{"compound": "YAlSi", "space_group": "P6̄m2, No. 187", "method": "DFT (r2SCAN)", "density of states within about 0.2 eV of the Fermi level [states/eV per atom]": 0.147, "Drude plasma energy (mean over directions) [eV]": 2.050, "resistivity times mean free path, ρλ (mean over directions) [10⁻¹⁶ Ω m²]": 65.25, "resistivity times mean free path, ρλ (in the basal plane) [10⁻¹⁶ Ω m²]": 62.69, "mean Fermi velocity [10⁵ m/s]": 4.614}
{"compound": "Sc₂InAl₂N₅", "space_group": "I4mm, No. 107", "method": "DFT (LDA)", "remark": "doubtful: it includes the strain energy of another functional's geometry", "formation energy [eV/atom]": -1.45}
{"compound": "K2Li2TiSe4", "space_group": "C222", "method": "DFT (r2SCAN)", "remark": "without LO-TO splitting", "highest zone-center phonon frequency [cm-1]": 449}
{"compound": "AlBPSb", "space_group": "P3m1, No. 156", "system": "-1% (0001) biaxial strain", "method": "PBEsol+SOC", "energy relative to the unstrained cell [meV/atom]": 2.754, "mean in-plane stress, positive in tension [GPa]": -2.287}